At the PBE-1/2 level, MgZn2N2 in C2/c shows an offset ΔEg of the smallest direct gap above the bandgap at the PBE-1/2 level of 0.07 eV.